DFT results

We ran HSE06 on trigonal SnGe10Si (space group P3m1, No. 156) and found that its calculated ε(lowest unoccupied) − ε(highest occupied) is 0.108 eV.